Within transition-state theory on optB88-vdW//r²SCAN+rVV10, the reaction MoCl5 → MoCl4* + Cl* at a full inhibitor layer of aniline (bound by aniline → C6H6N* + ½ H2; 2.4 per nm²), less one molecule per cell, on pristine Ta(110) (1.23 nm² cell, gas at 10 Pa) (remark: not checked against measurements; its electronic state is in doubt; with estimated vibrations) is found to have a log10 of the first-order rate constant for reaction of the adsorbed species, in s⁻¹, at 400 °C of 10.2.
Within transition-state theory on optB88-vdW//r²SCAN+rVV10, the reaction Mo(CO)6 → Mo(CO)5* + CO at a full inhibitor layer of octylphosphonic acid (bound by OctPO3H2 → OctPO3H2*; 4.5 per nm²) on amorphous Al2O3 with 7.2 OH per nm² (1.11 nm² cell, gas at 10 Pa) (remark: not checked against measurements; a structure isn't fully relaxed; from a constrained structure, not a true saddle; one patch of a glass that a learned potential made; the reference layer relaxed to a lower form; the slab has a lower form; with estimated vibrations) is found to have a log10 of the first-order rate constant for reaction of the adsorbed species, in s⁻¹, at 250 °C of -54.9.
The reaction MoO2Br2 → MoO2Br* + Br* on disordered RuO2 layer on Ru(0001), with 3.8 OH per nm² (a model of ruthenium's native oxide) (1.57 nm² cell, gas at 10 Pa) was studied in transition-state theory on rev-vdW-DF2//r²SCAN+rVV10 (remark: this method missed its lab check on sticking probabilities; includes a change of the surface's moments; its electronic state is in doubt; one patch of a glass that a learned potential made; the adsorbed molecule has a nearly broken bond; the saddle may be that of another motion; with estimated vibrations), where its log10 of the first-order rate constant for reaction of the adsorbed species, in s⁻¹, at 250 °C equals 4.3.
The reaction [C3H7O]* + Ru(tmm)(CO)3 → [C3H7O]Ru(tmm)(CO)2* + CO (Ru(tmm)(CO)3 = tricarbonyl(trimethylenemethane)ruthenium) at a full inhibitor layer of isopropanol (bound by iPrOH → C3H7O* + ½ H2; 5.0 per nm²), less one molecule per cell, on clean TiN(100) (1.78 nm² cell, gas at 10 Pa) was studied in transition-state theory on rev-vdW-DF2//r²SCAN+rVV10 (remark: not checked against measurements; from a constrained structure, not a true saddle; its electronic state is in doubt; other bonds change too; with estimated vibrations), where its log10 of the first-order rate constant for reaction of the adsorbed species, in s⁻¹, at 250 °C equals -24.7.
Within transition-state theory on optB88-vdW//r²SCAN+rVV10, the reaction O-[C3H9Si]* + ZrCp(NMe2)3 → O-Zr(C5H5)(NMe2)2* + [C3H9Si]NMe2 (ZrCp(NMe2)3 = (cyclopentadienyl)tris(dimethylamido)zirconium) at a full inhibitor layer of (dimethylamino)trimethylsilane (bound by SiMe3(NMe2) + H* → SiC3H9* + C2H7N; 2.5 per nm²) on a-HfO2 (6.7 OH/nm²) (1.19 nm² cell, gas at 10 Pa) (remark: not checked against measurements; a higher saddle may lie on the way; from a constrained structure, not a true saddle; one patch of a glass that a learned potential made; with estimated vibrations) is found to have a log10 of the first-order rate constant for reaction of the adsorbed species, in s⁻¹, at 250 °C of -17.8.
Within transition-state theory on rev-vdW-DF2//r²SCAN+rVV10, the reaction O-H* + Ru(PhEt)(Et-chd) → O-Ru(PhEt)(Et-chd·H)* (Ru(PhEt)(Et-chd) = (1-ethyl-1,4-cyclohexadiene)(ethylbenzene)ruthenium) on amorphous WO3, OH coverage 4.1 nm⁻² (native WOx model) (1.46 nm² cell, gas at 10 Pa) (remark: this method missed its lab check on sticking probabilities; a higher saddle may lie on the way; a lower path may exist; an electron probably moves on adsorption; an upper limit; crowded by its periodic images; one patch of a glass that a learned potential made; the adsorbed molecule is an ion; with estimated vibrations) is found to have a log10 of the first-order rate constant for reaction of the adsorbed species, in s⁻¹, at 250 °C of 0.2.
The reaction [C5H14NSi]* + Mo(MeCp)(CO)2(NO) → MeCp* + [C5H14NSi]Mo(CO)2(NO)* (Mo(MeCp)(CO)2(NO) = dicarbonyl(methylcyclopentadienyl)(nitrosyl)molybdenum) at a full inhibitor layer of (dimethylamino)trimethylsilane (bound by SiMe3(NMe2) → SiC5H14N* + ½ H2; 2.0 per nm²) on pristine Mo(110) (1.54 nm² cell, gas at 10 Pa) was studied in transition-state theory on rev-vdW-DF2//r²SCAN+rVV10 (remark: not checked against measurements; from a constrained structure, not a true saddle; with estimated vibrations), where its log10 of the first-order rate constant for reaction of the adsorbed species, in s⁻¹, at 250 °C equals -10.9.
Within transition-state theory on optB88-vdW//r²SCAN+rVV10, the reaction HfCl4 → HfCl3* + Cl* at a full inhibitor layer of imidazole (bound by imidazole → C3H3N2* + ½ H2; 6.1 per nm²) on pristine W(110) (1.48 nm² cell, gas at 10 Pa) (remark: not checked against measurements; the inhibitors move aside, over an unknown barrier; with estimated vibrations) is found to have a log10 of the first-order rate constant for reaction of the adsorbed species, in s⁻¹, at 250 °C of -4.3.
Within transition-state theory on optB88-vdW//r²SCAN+rVV10, the reaction [C6H6N]* + MoCl5 → Cl* + [C6H6N]MoCl4 at a full inhibitor layer of aniline (bound by aniline → C6H6N* + H*; 4.5 per nm²) on clean C54-TiSi2(001) (1.57 nm² cell, gas at 10 Pa) (remark: not checked against measurements; from a constrained structure, not a true saddle; the adsorbed precursor is ionized, so this holds only at about one per cell; the slab has a lower form; with estimated vibrations) is found to have a log10 of the first-order rate constant for reaction of the adsorbed species, in s⁻¹, at 400 °C of -4.7.
The reaction Si-H* + Hf(MeCp)2Me(OMe) → Si-OMe* + HfH(MeCp)2Me (Hf(MeCp)2Me(OMe) = methoxo(methyl)bis(methylcyclopentadienyl)hafnium) on hydrogen-terminated 4H-SiC(0001) surface with one H bonded to each topmost Si (0.98 nm² cell, gas at 10 Pa) was studied in transition-state theory on optB88-vdW//r²SCAN+rVV10 (remark: r2SCAN+rVV10 missed its lab check on sticking probabilities; a lower path may exist; on the hexagonally stacked one of this polytype's two terraces; with estimated vibrations), where its log10 of the first-order rate constant for reaction of the adsorbed species, in s⁻¹, at 250 °C equals -16.5.
Within transition-state theory on HSE06-D3(BJ)//r²SCAN+rVV10, the reaction O-H* + MoCl5 → O-MoCl4* + HCl at a full inhibitor layer of phenol (bound by phenol + OH* → C6H5O* + H2O; 4.1 per nm²), less one molecule per cell, on a-SiO2 (4.1 OH/nm²) (1.45 nm² cell, gas at 10 Pa) (remark: not checked against measurements; one patch of a glass that a learned potential made; the slab has a lower form; with estimated vibrations) is found to have a log10 of the first-order rate constant for reaction of the adsorbed species, in s⁻¹, at 400 °C of -5.9.
Within transition-state theory on optB88-vdW//r²SCAN+rVV10, the reaction Ge-H* + MoO2Cl2 → Ge-MoO2Cl* + HCl on Ge(100) (2×1) reconstructed surface with every dimer atom capped by one H (1.28 nm² cell, gas at 10 Pa) (remark: r2SCAN+rVV10 missed its lab check on sticking probabilities; with estimated vibrations) is found to have a log10 of the first-order rate constant for reaction of the adsorbed species, in s⁻¹, at 250 °C of 2.6.